In the lab, the interface of SiO2 with LaAlO3 shows a valence band offset of 2.5 eV (LaAlO3's edge is the higher). According to r2SCAN+rVV10 with HSE06 band edges, the P3₂21 silica(101̄0)/R3̄c lanthanum aluminate (0001) heterojunction has a VBO (SiO₂ relative to LaAlO₃) of -1.46 eV and a CBO (SiO₂ relative to LaAlO₃) of 1.16 eV.
At the r2SCAN+rVV10 with HSE06 band edges level, I41/amd TiO2(112) on P-1 HfZrO4(001) [baddeleyite (001)] shows a VBO (TiO₂ relative to HfZrO₄) of 0.0308 eV and a CBO (TiO₂ relative to HfZrO₄) of -1.74 eV.
According to r2SCAN+rVV10 with HSE06 band edges, the P6₃mc cadmium bromide (0001) [4H polytype]/R3̄m bismuth selenide (0001) heterojunction has a VBO (CdBr₂ relative to Bi₂Se₃) of -2.06 eV and a CBO (CdBr₂ relative to Bi₂Se₃) of 1.61 eV.
According to r2SCAN+rVV10 with HSE06 band edges, Pm-3m SrTiO3(100) on F-43m ZnSe(100), fit 2 has a VBO (SrTiO₃ relative to ZnSe) of -1.57 eV and a CBO (SrTiO₃ relative to ZnSe) of -0.572 eV.
According to r2SCAN+rVV10 with HSE06 band edges, the Pcca BiGaO₃(010)/Cm ScAl₃N₄(010) [wurtzite (11-20)] heterojunction has a VBO (BiGaO₃ relative to ScAl₃N₄) of -0.826 eV and a CBO (BiGaO₃ relative to ScAl₃N₄) of -2.93 eV.
According to r2SCAN+rVV10 with HSE06 band edges, the I4̄3d bismuth germanate (100)/I4₁/amd titanium dioxide (112) heterojunction has a VBO (Bi₄Ge₃O₁₂ relative to TiO₂) of 0.304 eV and a CBO (Bi₄Ge₃O₁₂ relative to TiO₂) of 1.29 eV.
According to r2SCAN+rVV10 with HSE06 band edges, the Fm3̄m rubidium fluoride (100)/I4̄ zinc aluminum selenide (100) heterojunction has a VBO (RbF relative to ZnAl₂Se₄) of -0.0662 eV and a CBO (RbF relative to ZnAl₂Se₄) of 4.45 eV.
According to r2SCAN+rVV10 with HSE06 band edges, R-3m CaCN2(01-12) on Fm-3m LiF(100) has a VBO (CaCN₂ relative to LiF) of 4.17 eV and a CBO (CaCN₂ relative to LiF) of -2.83 eV.
At the r2SCAN+rVV10 with HSE06 band edges level, the R3̄ chromium(III) chloride (0001)/R3̄m nickel chloride (0001) heterojunction shows a VBO (CrCl₃ relative to NiCl₂) of -0.206 eV and a CBO (CrCl₃ relative to NiCl₂) of -0.527 eV.
According to r2SCAN+rVV10 with HSE06 band edges, the F4̄3m indium phosphide (110)/Cmc2₁ barium zinc fluoride (010) heterojunction, lattice match 2 has a VBO (InP relative to BaZnF₄) of 4.30 eV and a CBO (InP relative to BaZnF₄) of -1.48 eV.
At the r2SCAN+rVV10 with HSE06 band edges level, P4/nmm BiOCl(001) on I-42d MgGeP2(001), fit 2 shows a VBO (BiOCl relative to MgGeP₂) of -2.27 eV and a CBO (BiOCl relative to MgGeP₂) of -0.993 eV.
According to r2SCAN+rVV10 with HSE06 band edges, Pnma CaTiO3(100) on Cmc21 Si2N2O(110) has a VBO (CaTiO₃ relative to Si₂N₂O) of -0.862 eV and a CBO (CaTiO₃ relative to Si₂N₂O) of -3.59 eV.
At the r2SCAN+rVV10 with HSE06 band edges level, the Fm3̄m rubidium fluoride (100)/Pm3̄m strontium titanate (100) heterojunction shows a VBO (RbF relative to SrTiO₃) of -2.53 eV and a CBO (RbF relative to SrTiO₃) of 1.88 eV.
At the r2SCAN+rVV10 with HSE06 band edges level, the Fm3̄m strontium oxide (100)/P1̄ HZO(001) [baddeleyite (001)] heterojunction shows a VBO (SrO relative to HfZrO₄) of 0.489 eV and a CBO (SrO relative to HfZrO₄) of -0.105 eV.
At the r2SCAN+rVV10 with HSE06 band edges level, the Cm AlGa₃N₄(010) [wurtzite (11-20)]/F4̄3m SiGe(110) heterojunction shows a VBO (AlGa₃N₄ relative to SiGe) of -2.10 eV and a CBO (AlGa₃N₄ relative to SiGe) of 0.629 eV.
According to r2SCAN+rVV10 with HSE06 band edges, Fm-3m PbF2(111) on P63/mmc YSF(0001) has a VBO (PbF₂ relative to YSF) of -1.21 eV and a CBO (PbF₂ relative to YSF) of 0.681 eV.